{"compound": "C2 P2 Ti1 V3", "space_group": "No. 156", "system": "S atom occupying a P lattice site (next to 3 Ti and 3 V), site fraction 1/8", "method": "MACE-MPA-0 (machine-learned potential)", "substitutional energy [eV]": -0.60}
{"compound": "15R-SiC", "space_group": "No. 160", "system": "Bi atom occupying a Si lattice site (site 3 of 5), site fraction 1/20", "method": "r²SCAN", "substitutional energy [eV]": 6.90}
{"compound": "TiMo3S2Se6", "space_group": "Cm", "system": "As substituting for S (next to 3 Mo), 1 in 4", "method": "BEEF-vdW", "remark": "doubtful: it includes the strain energy of another functional's geometry", "substitutional energy [eV]": 1.75}
{"compound": "Au1 In6 Sr2", "space_group": "No. 164", "system": "Sn atom occupying an In lattice site, site fraction 1/36", "method": "r2SCAN+rVV10", "remark": "doubtful: the k-mesh, or the interpolation on it, may be too coarse", "substitutional energy [eV]": -0.13}
{"compound": "hexagonal GeSe", "system": "Au atom occupying a Ge lattice site (site 1 of 2), site fraction 1/16", "method": "MS0", "remark": "doubtful: it includes the strain energy of another functional's geometry", "substitutional energy [eV]": 0.62}
{"compound": "Sc2Ni5Cu5", "space_group": "Pmmm", "system": "Hf substituting for Sc (next to 10 Cu and 8 Ni), 1 in 4", "method": "rev-vdW-DF2", "remark": "doubtful: it includes the strain energy of another functional's geometry", "substitutional energy [eV]": 0.19}
{"compound": "Ca2PtAu", "space_group": "Fm-3m", "system": "Na substituting for Ca, 1 in 16", "method": "HSE06", "remark": "doubtful: it includes the strain energy of another functional's geometry", "substitutional energy [eV]": 0.96}
{"compound": "Cl1 I2 Zr1", "space_group": "No. 38", "system": "Te atom occupying an I lattice site (site 2 of 3), site fraction 1/16", "method": "r2SCAN+SOC", "remark": "doubtful: it includes the strain energy of another functional's geometry", "substitutional energy [eV]": 0.44}